Compound & Space group & System & Theory & Remark & Result \\
\hline
cleavage of hydrogen from surface-bound SiH2F2, with SiHF2 and H both staying adsorbed, on NiSi2(111) terminated by silicon & - & - & RPBE//rev-vdW-DF2 & - & barrier height from the adsorbed reactant to the transition state 0.70 eV; transition-state energy relative to the gas-phase reactant 0.79 eV \\
an isolated pair of neutral W and Au atoms & - & lowest electronic state found, relative to the separate atoms & scalar-relativistic LDA & not checked against measurements & V(r = 0.45 Å) 7675.6 eV; V(r = 0.5 Å) 5376.1 eV; V(r = 0.6 Å) 2731.5 eV; V(r = 0.7 Å) 1501.1 eV; V(r = 0.8 Å) 860.6 eV; V(r = 0.9 Å) 508.4 eV \\
gas-phase dissociative electron attachment e⁻ + MoCpF → MoCp + F⁻ & - & - & ωB97M-V//ωB97X-D3(BJ) & not checked against measurements & thermodynamic threshold (T = 0 K) 3.17 eV \\
the aqueous half-reaction [MoO3F(OH)]²⁻ + H2O + H⁺ + e⁻ ⇌ [MoOF(OH)4]²⁻ & - & - & PBE0-D3(BJ)/SMD//B3LYP-D4 with no outer waters & the same calculation in ωB97M-V/SMD missed its lab check; the method's mean absolute error on like measurements is 0.38 V & standard reduction potential E° versus the standard hydrogen electrode -0.40 V \\
the reaction CoH(PF3)4* + H* → Co(PF3)4* + H2* on Si-terminated CoSi2(111) & - & - & harmonic transition-state theory on RPBE//rev-vdW-DF2 & probably too high; only an estimate, as no saddle converged & log10(kf/s⁻¹) at 200 °C, per site at unit coverages 2.8; log10(kf/s⁻¹) at 300 °C, per site at unit coverages 5.2; log10(kf/s⁻¹) at 400 °C, per site at unit coverages 6.8 \\
gas-phase dissociative ionization e⁻ + 1-C4H8 → C2H5⁺ + C2H3 + 2 e⁻ & - & parent molecule: 1-butene & CCSD(T)//ωB97X-D3(BJ) & - & thermodynamic threshold (T = 0 K) 12.31 eV \\
Fe in place of Ti paired with a vacancy of O at the 180° domain wall on (100) in tetragonal PbTiO3 & - & with a and b clamped to SrTiO3, charge +1, defect at (0.5, 0.5, 0.5) and (0, 0.5, 0.5) of the non-polar parent's cell, one defect per 65 Å² of wall, wall moving held flat & HSE06 on r2SCAN+rVV10 geometries & not checked against measurements; may not be converged with the cell's length & ΔE‡ for motion of the undefected domain wall, same area of wall 0.402 eV \\
rutile MgF2 & P42/mnm & Si on F's site & DD-RSH-CAM & a further charge may be stable & max. stable charge state q 3 e; q_min (lowest stable charge state) -3 e \\